cadmium cobalt fluoride (CdCoF5) (Immm, #71), ferromagnetic
functional: N12
remark: doubtful
volume: 14 Å³ per atom

Sr2YBiO2Te3 (Cm), +2.4% biaxial strain in the (001) plane, other dimensions held
functional: PET-MAD-S 1.6 (machine-learned potential)
E_strain: 7.237 meV/atom
average of the two in-plane principal stresses (tension taken as positive): 1.620 GPa

lithium aluminum selenide (LiAlSe2) (Fdd2, #43)
functional: r²SCAN
median optical transition energy E_med: 6.743 eV

intermetallic Ta7Cr (I4/mmm, #139)
functional: MACE-MPA-0 (machine-learned potential)
elastic stiffness constant C44: 36.94 GPa
VRH Poisson's ratio: 0.399
aggregate compressional wave velocity V_P: 4.163 km/s
shear sound speed (polycrystalline): 1.706 km/s
Debye temperature (elastic): 222.2 K

intermetallic Ti3Ni2Zn (P4/mmm, #123), shear strain of +2.25% between the [001] and [110] directions
functional: PBEsol
electronic density of states near the Fermi level (within about 0.2 eV): 1.305 states/eV per atom
E_strain: 1.266 meV/atom
tangential stress: 1.352 GPa

ordered Ta1.5Nb0.5O5 (P1, #1), +3% uniaxial strain parallel to [100]
functional: DD-RSH-CAM
calculated lowest direct bandgap: 5.331 eV

intermetallic CrNi2Al (Pm-3m, #221)
functional: PBEsol
remark: not the ground state
volume: 12 Å³ per atom

CuBa2O2ClBr (I4mm, #107)
functional: PBEsol
volume: 20 Å³ per atom